formula, symmetry, method, incompressibility [GPa]
Mo3S2Se3Te, "P1, no. 1", rVV10, 36
Cd3Zn2Te5, R3m, Stillinger-Weber (force field), 47
BiSbSeTe2, "P2/m, no. 10", PET-OMAD-S+D3(BJ) (machine-learned potential), 46
EuMg6In2, P4/mmm, PET-OMat-S (machine-learned potential), 34
Al6CuGeLa2, "P4mm, no. 99", PET-OMat-S (machine-learned potential), 74
PdSi2W, "P4/mmm, no. 123", PET-OMAD-S (machine-learned potential), 199
Al5Rh4Ti, "P4/mmm, no. 123", GGA-PBEsol, 181
Si2TiZr, "Pmn21, no. 31", GGA-PBEsol, 153